We ran PBE0-D3(BJ)//ωB97X-D3(BJ) on the gas-phase silylation SiH3N(CH3)2 + Si2H6 → CH3N(CH3)SiH2SiH3 + SiH4 (remark: not checked against measurements) and found that its ΔH of reaction at 298 K is 3.4 kJ mol⁻¹.
When the gas-phase reaction SiH2(NEt2)2 → Si(NEt2)2 + H2 is calculated with ωB97M-V//PBE0-D3(BJ), the enthalpy change of the reaction at 298 K is 138.0 kJ mol⁻¹, the reaction Gibbs free energy at 298 K and 1 bar is 105 kJ mol⁻¹, the reaction Gibbs free energy at 500 K and 1 bar is 81 kJ mol⁻¹ and the reaction Gibbs free energy at 700 K and 1 bar is 56 kJ mol⁻¹.
When the gas-phase reaction Nb(CH3O)5 → NbO(CH3O)4 + CH3 is calculated with ωB97M-V//PBE0-D3(BJ) (remark: not checked against measurements), the molar reaction enthalpy at 298 K is 347.6 kJ mol⁻¹.
We ran PBE0-D3(BJ) on the gas-phase reaction TaI5 + H2S → TaI4(SH) + HI (remark: not checked against measurements) and found that its enthalpy change of the reaction at 298 K is 15.4 kJ mol⁻¹ and its reaction entropy at 298 K and 1 bar is 5 J/(mol K).
When the gas-phase reaction SiH3Cl + H2O → SiH2Cl(OH) + H2 is calculated with PBE0-D3(BJ), the enthalpy change of the reaction at 298 K is -82.4 kJ mol⁻¹ and the reaction entropy at 298 K and 1 bar is -14 J/(mol K).
We ran r2SCAN-D4//ωB97X-D3(BJ) on the gas-phase silylation reaction BCl3 + Si2Cl6 → BCl2SiCl3 + SiCl4 (remark: not checked against measurements) and found that its ΔH of reaction at 298 K is 0.1 kJ mol⁻¹.
We ran r2SCAN-D4//PBE0-D3(BJ) on the gas-phase reaction W(OMe)6 + H2O → W(OH)(OMe)5 + MeOH (remark: not checked against measurements) and found that its enthalpy change of the reaction at 298 K is 14.4 kJ mol⁻¹.
We ran RPBE//PBE0-D3(BJ) on the gas-phase reaction SiH2Cl2 → SiHCl2 + H (remark: not checked against measurements) and found that its molar reaction enthalpy at 298 K is 346.5 kJ mol⁻¹.
We ran ωB97M(2)//PBE0-D3(BJ) on the gas-phase reaction B(OiPr)3 + HF → BF(OiPr)2 + iPrOH (remark: not checked against measurements) and found that its enthalpy change of the reaction at 298 K is -8.6 kJ mol⁻¹.
We ran ωB97M(2)//PBE0-D3(BJ) on the gas-phase reaction PtHMe(cod) → Pt(cod) + CH4 (cod: 1,5-cyclooctadiene) (remark: not checked against measurements) and found that its enthalpy change of the reaction at 298 K is 179.4 kJ mol⁻¹.
We ran RPBE//PBE0-D3(BJ) on the gas-phase reaction Al(MeCp) → Al + MeCp (remark: not checked against measurements) and found that its molar reaction enthalpy at 298 K is 339.7 kJ mol⁻¹.
When the vapor-phase ligand metathesis of AlF3 with Zn(C2H5)2 giving Al(C2H5)F2 and Zn(C2H5)F is calculated with ωB97M-V//ωB97X-D3(BJ) (remark: not checked against measurements), the ΔH of reaction at 298 K is 47.9 kJ mol⁻¹, the Gibbs free energy of reaction at 100 °C and 1 bar is 43.3 kJ mol⁻¹, the Gibbs free energy of reaction at 200 °C and 1 bar is 42.0 kJ mol⁻¹, the Gibbs free energy of reaction at 300 °C and 1 bar is 40.7 kJ mol⁻¹ and the Gibbs free energy of reaction at 400 °C and 1 bar is 39.3 kJ mol⁻¹.